formula  symmetry  case  method  remark  result
crystalline InGaZnO$_4$ (R3m) at a substitutional Hf doping level of 1.4×10²¹/cm³ (In-site fraction 11.1%)  -  crystal with separate Ga and Zn layers, neutral dopants in a periodic supercell, undoped r2SCAN lattice parameters, C$_s$ site symmetry, without SOC  r2SCAN meta-GGA  the same calculation in HSE06 missed its lab check; another form is close in energy, and other methods may prefer it  conductivity effective mass along c (pristine host, rigid-band model, same electron density) 0.519 mₑ; rigid-band optical mass m*$_{opt}$ perpendicular to c of the undoped crystal at matched electron density 0.444 mₑ
Ti_Ni in FM Ni(100) (site depth 1.7 Å)  -  -  rev-vdW-DF2  this method missed its lab check on pure metals  E$_{sub}$ (Ti from Ti(s), Ni to FM Ni(s)) -1.73 eV; segregation energy E$_{seg}$ with respect to the same type of site at a depth of 5.2 Å (negative if this site is favoured) -0.15 eV
amorphous oxide of In and Ga in the atomic ratio 1:1  -  O atom (bonded to 1 In and 2 Ga at 1.84 to 2.43 Å), undefected host, quenched structure no. 4  LAK on r²SCAN geometries  such values missed their lab check; a learned potential made the glass  ¹⁷O quadrupolar coupling constant C_Q 4.80 MHz
solid Fe(tBu-amd)2  -  molecular crystal, space group Aea2, 2 formula units per primitive cell  rev-vdW-DF2  this method missed its lab check on differences between like compounds; melting and decomposition are ignored; this method overstates metal-organics' vapor pressures, on average over tenfold; a very soft mode may overstate the entropy and pressure; this functional's sublimation energies depend on the pseudopotentials  log10 of the vapor pressure in Pa at 25 °C -1.8; log10 of the vapor pressure in Pa at 50 °C -0.1; log10 of the vapor pressure in Pa at 100 °C 2.6; log10 of the vapor pressure in Pa at 150 °C 4.6; T$_{sub}$(P$_{vap}$ = 1 Torr) 364 K
hydroxylated α-cristobalite SiO$_2$(101) with 4.9 single silanols per nm²  -  reaction O-SiH2(NHtBu)* → O-SiH2(NH2)* + Me2C=CH2 (alkene elimination; following O-H* + SiH2(NHtBu)2 → O-SiH2(NHtBu)* + tBuNH2; the grafted Si is bonded to one O of the surface), 1.63 nm² surface cell  transition-state theory on ωB97M-V//r²SCAN+rVV10 with a CCSD(T) cluster correction  not checked against measurements  decadic logarithm of the kinetic constant for passing over the barrier, k in s⁻¹, at 100 °C -15.7; decadic logarithm of the kinetic constant for passing over the barrier, k in s⁻¹, at 200 °C -9.6; decadic logarithm of the kinetic constant for passing over the barrier, k in s⁻¹, at 300 °C -5.6; decadic logarithm of the kinetic constant for passing over the barrier, k in s⁻¹, at 400 °C -2.8
gallium nitride (GaN)  -  F$_{\mathrm{N}}$–V$_{\mathrm{Ga}}$ center, charge +1, spin 1, about Cs symmetry, nucleus: N with 3 Ga at 1.87 to 1.88 Å, 3.41 Å from the atom with the most spin  PBEsol on HSE06 geometries  the ground state is unsure  ¹⁴N Fermi contact hyperfine constant 12.8 MHz; nitrogen-14 anisotropic hyperfine parameter (A∥ − a)/2 6.52 MHz; ¹⁴N quadrupole coupling constant e²qQ/h 0.41 MHz; net unpaired spin inside the atomic Voronoi polyhedron 0.294 electrons
reaction of [Pb(NH$_3$)$_2$(H$_2$O)$_2$]²⁺ with NH$_3$ in water to give [Pb(NH$_3$)$_3$(H$_2$O)$_2$]²⁺  -  -  r²SCAN-D4/SMD//B3LYP-D4 with no outer waters  the same calculation in ωB97M-V/SMD missed its lab check; the method's mean absolute error on like measurements is 8.8 log units  log₁₀ K$_{bind}$ (25 °C) 2.1
amorphous 1:2:1 indium-gallium-zinc oxide  -  18 In atoms, undefected host, quenched structure no. 2  LAK on r²SCAN geometries  such values missed their lab check, which had only other elements; a learned potential made the glass  ¹¹⁵In C_Q magnitude averaged over all sites 214 MHz; average magnitude of C_Q(¹¹⁵In) for the 10 In atoms bonded to 5 O 223 MHz; average magnitude of C_Q(¹¹⁵In) for the 6 In atoms bonded to 6 O 184 MHz
the aqueous cleavage of the Si-O bond of Si(OSiH3)3-OSiH3 (a cluster model of SiO2) by HF  -  3 further explicit waters, etchant at 1 mol/L, associative path  ωB97M-V/SMD//B3LYP-D4  this method missed its lab check  ΔG‡(25 °C, largest rise from reactants or any earlier minimum) 65.1 kJ/mol; log10 of the pseudo-first-order Eyring rate constant per bond in s⁻¹ at 25 °C and 1 mol/L etchant 1.4; log k$_2$ (Eyring, per bond, k$_2$ in M⁻¹ s⁻¹, 25 °C, infinite dilution) 1.4
IrAl  Pm-3m  slip by 1/2[11-1] on (112)  r2SCAN meta-GGA  not checked against measurements; the energy rises all the way to the end  unstable stacking fault energy γ$_{usf}$ with relaxation only normal to the slip plane 1685 mJ/m²; normalised shear displacement at the peak of the γ-line, out-of-plane relaxation only 1
post-reaction complex for the gas-phase ligand metathesis NbCl$_5$ + Al(CH$_3$)$_3$ → Nb(CH$_3$)Cl$_4$ + Al(CH$_3$)$_2$Cl  -  spin singlet  ωB97X-D3(BJ)  -  Nb–Cl separation for the bond that undergoes scission in the reaction 2.60 Å; Mayer bond order of the reaction's scissile Nb–Cl bond 0.59; Al–C separation for the bond that undergoes scission in the reaction 3.66 Å; Mayer bond order of the reaction's scissile Al–C bond 0.00; separation of the niobium and carbon atoms between which the reaction forms a bond 2.15 Å; Mayer bond order (MBO) of the Nb–C bond created during the reaction 1.13
the reaction Me-amd* + O* → CH3NC(CH3)NCH2* + OH* on Ru(0001)  -  Me-amd: N,N'-dimethylacetamidinate  optB88-vdW//rev-vdW-DF2  the same calculation in rev-vdW-DF2 missed its lab check  transition-state energy relative to the separately adsorbed reactants 1.42 eV
MgF$_2$ (110) surface  -  reaction Mg* + F* + HNMe2(g) → Mg(NMe2)* + HF(g) at a top Mg atom (originally bonded to 5 F), 1.58 nm² surface cell  ωB97M-V//r²SCAN+rVV10  not checked against measurements  ΔE$_{uptake}$ of the ligand 2.42 eV
the reaction Al(N(CH3)2)Br* → Al(N(CH3)2)* + Br* on Al-terminated Al3Ti(110)  -  -  harmonic transition-state theory on r²SCAN+rVV10//rev-vdW-DF2  the same calculation in rev-vdW-DF2 missed its lab check on barriers  lg(k$_{fwd}$/s⁻¹) at 200 °C 3.5; lg(k$_{fwd}$/s⁻¹) at 300 °C 5.1; lg(k$_{fwd}$/s⁻¹) at 400 °C 6.2; log10 of the backward rate constant in site⁻¹ s⁻¹ at 300 °C and unit coverages 12.9
HfO$_2$(-111) (monoclinic, hydroxylated, 2.3 terminal OH nm⁻² + 2.3 bridging OH nm⁻²)  -  surface Hf atom (bonded to 6 O, and to O of the adsorbate; 1.7 Å below the adsorbate-free surface's top heavy atom) beside the adsorbed product of the step O-HfCl3* + H2O → O-HfCl2(OH)* + HCl (earlier: HfCl4 binds at O-H and loses Cl as HCl), θ = 0.76 nm⁻²  HSE06 ΔSCF on r²SCAN+rVV10 geometries  its lab check passed, but had no case like this; its calibration, in a metal, may not carry over; the product may have lower forms; less sure for a transition metal in a compound  Hf 4f7/2 XPS peak position on a binding-energy scale zeroed at the adsorbate-free surface's vacuum level and calibrated with one measured line 21.40 eV
RuAl(110)/wz-GaN(0001)/RuAl(110) stack in short circuit  -  film thickness 8 cation planes, CsCl-type RuAl electrodes strained to the film, sharp interfaces, single domain, plane index increasing in the direction of P  r²SCAN+rVV10  not checked against measurements; the electrode is strained by up to 7.6%  g(E$_F$) for cation layer 1 0.033 per eV per cation; g(E$_F$) for cation layer 2 0.0023 per eV per cation; g(E$_F$) for cation layer 3 0.00031 per eV per cation; g(E$_F$) for cation layer 4 0.00011 per eV per cation; g(E$_F$) for cation layer 5 0.00037 per eV per cation; g(E$_F$) for cation layer 6 0.0022 per eV per cation